DFT-r2SCAN gives TaWO₄ (tantalum tungsten oxide) (No. 31) a D(E) averaged from about 0.4 eV below to about 0.4 eV above EF of 0.336 states/eV per atom.
rigid-ion Morse (force field) gives MgZn₄O₅ (magnesium zinc oxide) (No. 166) an elastic tensor component C44 of 106.1 GPa, a Poisson's ratio (Voigt–Reuss–Hill average) of 0.251, an isotropic aggregate VP of 7.090 km s⁻¹, an aggregate shear-wave velocity VS of 4.087 km s⁻¹ and a Debye temperature ΘD from the average sound velocity of 646.0 K.
SevenNet-0 (machine-learned potential) predicts that Co3 Ge2 Si1 Ti3 (No. 174) ((0001) biaxial strain, ε = +1%) has an average volume per atom of 13.6 Å3/atom.
PET-OMat-S (machine-learned potential) gives the Sc-Zr-Ru-Ni compound ScZrRu₃Ni₃ (No. 115) (+0.8% uniaxial deformation along [110]) a strain energy per atom of 0.491 meV/atom and a stress along the uniaxial loading direction (positive for tension) of 1.390 GPa.
DFT-PBEsol predicts that Cu7 Hg1 S6 Te2 (No. 156) has an average volume per atom of 19.3 Å3/atom.
DFT-r2SCAN gives InPb₄Te₅ (indium lead telluride) (No. 139) (-3% uniaxial deformation along [100]) a strain energy per atom of 4.698 meV/atom and a stress along the uniaxial loading direction (positive for tension) of -1.494 GPa.
vdW-DF-cx gives CrCoO₃ (chromium cobalt oxide) (No. 161) (remark: not the ground state) a computed bandgap energy of 0.25 eV.
DFT-HSE06 gives Ag1 Al1 S1 Se1 (No. 24) ((001) biaxial strain, ε = -3%) a computed bandgap energy of 2.69 eV.
DFT-PBE predicts that GaAl₂P₃ (gallium aluminum phosphide) (No. 156) has an average volume per atom of 20.9 Å3/atom.
PBE+D3(BJ) predicts that Hf3 S4 Se4 Zr1 (No. 156) has a harmonic average of the effective mass of holes over crystal directions of 0.287 m_e.
DFT-PBEsol gives PtNiCu2 (R-3m) a formation enthalpy of -0.02 eV/atom.
PET-OMat-S (machine-learned potential) predicts that Zr2S2SeTe (P3m1) (remark: doubtful: it includes the strain energy of another functional's geometry) has a formation enthalpy of -1.31 eV/atom.
Experimentally, YCu (B2 (CsCl type), Pm-3m) at ambient pressure has a band gap of 0 eV (a metal, no gap). DFT-PBEsol gives CsCl-type YCu (external pressure of 2 GPa) a computed bandgap energy of 0.00 eV.
PBE0@PBE gives P-AuBr a computed bandgap energy of 3.16 eV.
DFT (LDA) gives Pb₂ZrSnO₆ (lead zirconium tin oxide) (No. 160) ((0001) biaxial strain, ε = +1.6%) a harmonic average of the effective mass of holes over crystal directions of 0.849 m_e and a ⟨σ∥⟩ (tension positive) of 4.379 GPa.
PBE+D3(BJ) gives As1 Br4 Cu1 (No. 12) an a of 12.44 Å, a b of 3.762 Å, a lattice constant c of 6.719 Å, a theoretical density of 4.876 g/cc, a mean nearest-neighbor separation of 2.636 Å and a conventional unit-cell parameter β of 97.32 °.
PBE+D3(BJ) predicts that InGa₃Se₄ (indium gallium selenide) (No. 156) has a lowest Γ-point phonon frequency excluding acoustic modes (imaginary reported as negative) of 18.44 cm^-1.
DFT (LDA) predicts that a sheet of ZnO has an ionization energy of 4.96 eV.
DFT-PBE predicts that Sc₅In₂N₇ (scandium indium nitride) (No. 12) (C2/m site ordering, fraction of unlike pairs = 38%) (remark: doubtful) has a low-frequency dielectric constant of 50.8.
DFT-PBEsol predicts that NiAg2Cu4 (I4mm) (-4.5% biaxial strain in the (001) plane, other dimensions held) has a D(E) averaged from about 0.2 eV below to about 0.2 eV above EF of 0.342 states/eV per atom.
DFT-r2SCAN predicts that As1 Cs1 I4 (No. 65) (remark: doubtful) has a harmonic average of the effective mass of holes over crystal directions of 1.020 m_e.
DFT (LDA) gives the Pd-Pt compound PdPt₃ (No. 221) a lowest Γ-point phonon frequency excluding acoustic modes (imaginary reported as negative) of 132.4 cm^-1.
SevenNet-l3i5 (machine-learned potential) gives Ge2 O8 Pb1 Si1 (No. 5) (+1% strain along the [100] axis, no transverse cell relaxation) a strain energy per atom of 0.104 meV/atom and a stress along the uniaxial loading direction (positive for tension) of 0.200 GPa.
DFT-PBEsol gives B1 In2 Sb3 (No. 164) an average volume per atom of 23.5 Å3/atom.